{"compound": "Ag3Ga2(AsO4)3", "space_group": "Ia-3d", "method": "r2SCAN", "mass density [g cm⁻³]": 6.22, "E_compound − E_competing phases [meV per atom]": 38, "cohesive energy (E_coh) [eV/atom]": 4.10}
{"compound": "tetragonal gamma-AlLiO2", "method": "r2SCAN", "mass density [g cm⁻³]": 2.63, "E_compound − E_competing phases [meV per atom]": 11, "cohesive energy (E_coh) [eV/atom]": 5.67, "lab value": "density 2.615 g/cm³ (γ)"}
{"compound": "Ge2MoO7", "space_group": "Cm", "method": "r2SCAN", "mass density [g cm⁻³]": 3.55, "E_compound − E_competing phases [meV per atom]": 90, "cohesive energy (E_coh) [eV/atom]": 5.16}
{"compound": "HfCa2O4", "space_group": "Pbca", "method": "r2SCAN", "mass density [g cm⁻³]": 5.57, "E_compound − E_competing phases [meV per atom]": 37, "cohesive energy (E_coh) [eV/atom]": 6.62}